Computed values

Cu(100) with a top layer of composition Cu0.75Ta0.25 was studied in RPBE (remark: the added element's arrangement is assumed), where its work function equals 4.1 eV. The reaction N-H* + Si2Cl6 → N-Si(SiCl3)Cl2* + HCl (first ligand exchange; SiCl3 = trichlorosilyl) on alpha-cristobalite SiO2 (101) with NH2 sites at an areal density of 4.9 per nm² (surface supercell of 1.63 nm²) was studied in transition-state theory on ωB97M-V//r2SCAN+rVV10 with a CCSD(T) cluster correction (remark: r2SCAN+rVV10 missed its lab check on barriers; a higher saddle may lie on the way; the products lie above the transition state; the surface is metastable, as it has a lower form), where its log10 of the rate constant in s⁻¹ from the adsorbed state at 300 °C equals 9.1 and its log10 of the rate constant in s⁻¹ from the adsorbed state at 400 °C equals 9.7. A Cl atom (bonded to 3 Mo of the surface) of reacted SiH2Cl2 (split into ClH2Si (on O) and Cl (on Mo)) on Mo(110)-(2×1)-O (θ = 1/2, 3-fold hollow sites) (at a coverage of 0.89/nm²) was studied in PBEsol ΔSCF on r2SCAN+rVV10 geometries (remark: not checked against measurements; other products may be lower), where its Cl 2p3/2 BE shift (after adding the work function of the surface without adsorbates, reference: Cl attached to Si in SiH2Cl2 vapor) equals -2.13 eV. An H atom (neighbours Ga at 1.67 Å (which has 4 O), Zn at 1.87 Å (3 O); nearest O at 2.54 and 2.58 Å) at an O vacancy holding one H (charge -1; as H on metal; the missing O was bonded to 1 In, 1 Ga and 2 Zn; nearest metals Ga at 1.7 Å, Zn at 2.0 Å, Zn at 2.4 Å, In at 3.1 Å and Ga at 3.2 Å) in glassy InGaZnO4 was studied in r²SCAN (remark: such values missed their lab check, which had only other elements; a learned potential made the glass; it may ionize in a larger cell; metals trap two of the electrons, and in HSE06 such forms are almost never as stable as charge +1), where its ²H QCC (C_Q) equals 0.063 MHz and its η_Q equals 0.07. Within transition-state theory on rev-vdW-DF2//r2SCAN+rVV10, the reaction Si2H6(g) → SiH3* + SiH3* (dissociative adsorption) at neighbouring atoms of two dimers in one row (bare Ge and bare Ge) on H/Si(001)-(2×1), H-covered everywhere but the reaction site (surface supercell of 2.36 nm²) (remark: r2SCAN+rVV10 missed its lab check on barriers) is found to have a base-10 logarithm of the per-site rate (s⁻¹, per free site) of barrier crossing from the gas at 1 Torr and 400 °C of 2.6, a base-10 logarithm of the per-site rate (s⁻¹, per free site) of barrier crossing from the gas at 1 Torr and 600 °C of 2.4, a base-10 logarithm of the per-site rate (s⁻¹, per free site) of barrier crossing from the gas at 1 Torr and 800 °C of 2.3, a base-10 logarithm of the per-site rate (s⁻¹, per free site) of barrier crossing from the gas at 1 Torr and 1000 °C of 2.3, a log10 of the rate constant in s⁻¹ from the adsorbed state at 400 °C of 9.6 and a log10 of the rate constant in s⁻¹ from the adsorbed state at 600 °C of 10.0. La2Rh2In in P4/mbm (r2SCAN structure) was studied in r2SCAN + Boltzmann transport with a constant mean free path (remark: this method missed its lab check), where its ordinary Hall effect (OHE) coefficient in a weak a-axis magnetic field at 295 K (negative for electrons) equals -2.34 ×10⁻¹⁰ m³/C, its low-field ordinary R_H (295 K, H ∥ c) equals -7.24 ×10⁻¹⁰ m³/C and its ordinary R_H at 295 K (low-field limit, directional average, negative if electron-like) equals -3.98 ×10⁻¹⁰ m³/C. Within ωB97M(2)//PBE0-D3(BJ), the gas-phase reaction SiMe3(NC4H8) + NH3 → SiMe2(NH2)(NC4H8) + CH4 (NC4H8: pyrrolidino) is found to have a 298 K reaction enthalpy of -64.9 kJ/mol. gaseous SiCl(OH)3⁻ (doublet, in loosely held pieces, anion of: chlorotrihydroxysilane) was studied in ωB97X-D3(BJ) (remark: the ion is at best metastable), where its energy of zero-point vibrations equals 1.194 eV, its ω_min (harmonic) equals 50 1/cm and its highest harmonic frequency equals 3866 1/cm. Within ωB97M-V//ωB97X-D3(BJ), the gas-phase dissociative ionization e⁻ + ZrCl3(OEt) → ZrCl3 + OEt⁺ (rearranged) + 2 e⁻ (remark: not checked against measurements) is found to have an E_th (thermochemical, 0 K) of 11.22 eV. Within HSE06, As on O's site in HfO2 in P42/nmc (remark: an unsure finite-size correction; the host's gap may be too narrow; not checked against measurements) is found to have a trap level E_t − E_v (7+/5+) of 3.23 eV and a trap depth E_c − E_t (7+/5+) of 3.08 eV. one Mo atom on a suspended 1H-MoS2 monolayer having a single upper-face S vacancy, with 6% biaxial tensile strain was studied in RPBE on r2SCAN+rVV10 geometries (remark: not checked against measurements; a trap on the path costs more to leave; assumes that the spin changes freely; leaving the opening costs more), where its top-to-bottom penetration barrier (E_b) from the as-landed adsorbed state equals 0.50 eV and its through-layer migration barrier for an atom landing on the lower face, relative to its landing site equals 1.23 eV. Cl_Ni at the NiAl(110)/α-quartz SiO2(0001) coincidence interface with O-terminated SiO2 (1 solute per 1.74 nm², 15:8 surface unit cell match, twist angle 30°, SiO2 strain 2.9% and 0.8%) was studied in r²SCAN (remark: this method missed its lab check; an idealized interface, with no sites tried inside the SiO2; the partner has distorted; a lower, rearranged form isn't counted; the conductor would break within itself first; the fracture surfaces are metastable; the bare oxygen-rich face may have a lower form), where its effect of solute on work of separation, per solute atom, Rice-Wang (positive = cohesion-enhancing, negative = embrittling), NiAl-side fracture surface carrying the solute equals -0.24 eV and its segregation-induced change in W_sep per unit area (solute staying on the NiAl fracture surface) equals -0.02 J m-2. Within ωB97M-V//r2SCAN+rVV10 with a CCSD(T) cluster correction, the etch step (*Si)3SiH + H2O(g) → (*Si)2SiH(OH) + *SiH (H2O breaking the Si-Si back bond) on Si(111) with one H on each top Si atom (cell area 1.15 nm²) (remark: not checked against measurements) is found to have a pre-reaction adsorption energy, negative for a bound state of -0.11 eV and a ΔE_rxn (separated reactants → product) of 0.17 eV. Within PBE0-D3(BJ)//ωB97X-D3(BJ), gaseous RuS (name: ruthenium monosulfide) (remark: not checked against measurements) is found to have an IE_v of 8.33 eV, an EA (vertical) of 1.50 eV, an EA_adiab of 1.52 eV and a vertical detachment energy of the anion of 1.52 eV. wurtzite Al0.67Sc0.33N alloyed with La at 16.7% of the cation sites ((0001) layer biaxially strained by +1%, one quasi-random Al24Sc16La8N48 structure, one polar domain) was studied in LDA (remark: not checked against measurements), where its stiffness coefficient C11 equals 204 GPa, its stiffness coefficient C12 equals 128 GPa, its stiffness coefficient C13 equals 117 GPa, its stiffness coefficient C33 equals 175 GPa and its stiffness coefficient C44 equals 76 GPa. one lead atom on an unsupported, defect-free monolayer of 1H-MoTe2 was studied in HSE06+rVV10 on r2SCAN+rVV10 geometries (remark: not checked against measurements), where its permeation barrier across the sheet, referenced to the landing site equals 2.82 eV. the reaction AlCpCl* → Al(Cp)* + Cl* on Al/Ni-terminated NiAl(110) was studied in harmonic transition-state theory on optB88-vdW//rev-vdW-DF2 (remark: the same calculation in rev-vdW-DF2 missed its lab check on barriers), where its log10 of the rate constant of the forward reaction in s⁻¹ at 200 °C equals 10.4, its log10 of the rate constant of the forward reaction in s⁻¹ at 300 °C equals 10.8, its log10 of the rate constant of the forward reaction in s⁻¹ at 400 °C equals 11.0 and its common logarithm of the rate constant of the back reaction in s⁻¹ per site, at 300 °C and unit coverages equals 12.1. Within RPBE//r2SCAN+rVV10, the etch step CCl4(g) → CCl3 (near the surface, with no covalent bond to it) + Cl (on 1 Co and 1 Si) (CCl4 breaking its C-Cl bond) on bare CoSi2(111), ending in a Si-Co-Si trilayer (1.10 nm² cell) (remark: not checked against measurements; the path was followed in a higher electronic state) is found to have a ΔE_rxn (separated reactants → product) of 0.07 eV. Within r²SCAN, TaLiO3 in #161 (structure type LiNbO3, compressive load ∥ [10-10], other σ_ij = 0) (remark: past the first instability in r2SCAN) is found to have a separation of the lithium–oxygen neighbours most extended by the load at 18% applied compressive strain of 2.121 Å, a separation of the lithium–oxygen neighbours most extended by the load at 20% applied compressive strain of 2.189 Å, a separation of the lithium–oxygen neighbours most extended by the load at 21% applied compressive strain of 2.264 Å and a separation of the lithium–oxygen neighbours most extended by the load at 21.5% applied compressive strain of 2.274 Å. Within r²SCAN, N on O's site in amorphous In-Ga oxide (In:Ga = 1:2) (at an O site originally bonded to Ga at 1.82 Å, In at 2.10 Å, In at 2.21 Å, Fermi level at the conduction band minimum, against ½N2 and ½O2) (remark: a learned potential made the glass; not checked against measurements, and a related check on crystals missed; one site in one model) is found to have a formation energy in charge state +1 of 6.00 eV and a formation energy in charge state -1 of 3.94 eV. B11 CuTi (r2SCAN-relaxed structure) was studied in HSE06 + Boltzmann transport with a constant mean free path (remark: not checked against measurements), where its orbital magnetoresistance with the field perpendicular to the current (three-axis average, field × mean free path = 100 T nm) equals 0.46 %, its orbital magnetoresistance with the field perpendicular to the current (three-axis average, field × mean free path = 1000 T nm) equals 18 %, its longitudinal orbital MR (three-axis average, field × mean free path = 100 T nm) equals 0.16 % and its longitudinal orbital MR (three-axis average, field × mean free path = 1000 T nm) equals 4.7 %. Within r2SCAN ΔSCF on r2SCAN+rVV10 geometries, a C atom (bonded to O and Co, and to Si and Ti of the surface) of intact adsorbed CoCp(CO)2 on bare, unpassivated (001) surface of the C54 polymorph of TiSi2 (at a coverage of 0.64/nm²) (remark: not checked against measurements; the thin slab distorts; the surface is metastable, as it has a lower form; at best metastable, as a reacted form is lower; a bond of the surface opens) is found to have a ΔE_B(C 1s) relative to C bound to O and Co in CoCp(CO)2 gas after adding Φ of the adsorbate-free surface of -3.93 eV, an initial-state part of the C 1s shift (relative to C bonded to O and Co in gaseous CoCp(CO)2, after adding the adsorbate-free surface's work function) of -0.35 eV and a final-state (screening) part of the C 1s shift (relative to C bonded to O and Co in gaseous CoCp(CO)2, after adding the adsorbate-free surface's work function) of -3.58 eV. Within CCSD(T)//ωB97X-D3(BJ), the gas-phase dissociative electron attachment e⁻ + Co(acac) → Co + acac⁻ (acac: acetylacetonato) (remark: not checked against measurements) is found to have an E_th (thermochemical, 0 K) of 1.34 eV. Within optB86b-vdW on r2SCAN geometries, substitutional lithium on the hafnium site in HfN in #225 (element-rich limits at μ_i = μ_i(pure element) or where a vacancy formation energy reaches zero, other compounds neglected) (remark: not checked against measurements) is found to have a dissolution energy of Li from bulk Li (Hf-rich) of 0.16 eV and a dissolution energy of Li from bulk Li (N-rich) of -1.50 eV. Within rev-vdW-DF2, O2 on Si-terminated MnP-type RhSi(011), axes b < a < c is found to have a shortest O-Si distance (adsorbate O, surface Si) of 1.72 Å and an intramolecular O–O bond length of the adsorbed species of 1.56 Å. Within DLPNO-CCSD(T)/CBS//B3LYP-D4 plus ωB97M-V/SMD solvation, the aqueous oxidation of the Si-Si bond of Si(SiH3)F2-SiH3 (a cluster model of silicon) by peracetic acid (3 further explicit waters, etchant at 1 mol/L, multistep oxidation) (remark: this method missed its lab check; the change with temperature is unreliable) is found to have a decadic logarithm of the Eyring–Polanyi rate per bond in s⁻¹ at 80 °C with etchant at 1 mol dm⁻³ of 2.4. F trapped at a vacancy of Si in NiSi in Pnma was studied in r²SCAN (remark: not checked against measurements), where its log₁₀(N_vac/N_host) for a trapped F fraction of 0.5 at T = 100 °C equals -33.3, its log₁₀(N_vac/N_host) for a trapped F fraction of 0.5 at T = 400 °C equals -18.6 and its log₁₀(N_vac/N_host) for a trapped F fraction of 0.5 at T = 800 °C equals -11.7. Within HSE06 on r2SCAN geometries, an O atom (bonded to 3 In at 2.07 to 2.19 Å) in amorphous InGaZnO_x (In/Ga/Zn molar ratio 2/1/1) (defect-free, melt-quenched sample 4) (remark: such values missed their lab check; a learned potential made the glass) is found to have a NQCC C_Q for ¹⁷O of 4.39 MHz. Within PBE0-D3(BJ)//ωB97X-D3(BJ), the gas-phase dissociative electron attachment e⁻ + AlCl(NMe2)2 → AlCl(NMe2)⁻ + NMe2 (remark: not checked against measurements) is found to have an E_th (thermochemical, 0 K) of 2.01 eV. A C atom (bonded to 1 H at 1.10 Å and 3 Si at 1.87 to 1.88 Å; 0.2 Å into the 4H-SiC from the interface) in a stack of SiO2 on (1-100)-oriented SiC (4H polytype) was studied in PBEsol ΔSCF on HSE06 geometries (remark: atoms' shifts narrowly missed their lab check; one small model of the interface), where its C 1s chemical shift from the average binding energy in the bulk-like region of the 4H-SiC equals 0.18 eV, its initial-state contribution to the C 1s core-level shift relative to the mean line inside the 4H-SiC equals -0.27 eV and its core-hole screening contribution to the C 1s shift with respect to the average line in the interior of the 4H-SiC equals 0.45 eV. Within r2SCAN-D4//ωB97X-D3(BJ), the gas-phase DI channel e⁻ + AsOI2 → 2e⁻ + AsI2⁺ + O (remark: not checked against measurements) is found to have an E_th (thermochemical, 0 K) of 11.68 eV. the gas-phase reaction Ge(OH)3 → Ge(OH)2 + OH was studied in a collision-limit estimate on PBE0-D3(BJ) (remark: not checked against measurements), where its upper bound on log10(k∞/s⁻¹) at 200 °C equals -5.8, its upper bound on log10(k∞/s⁻¹) at 300 °C equals -1.9 and its upper bound on log10(k∞/s⁻¹) at 400 °C equals 0.8.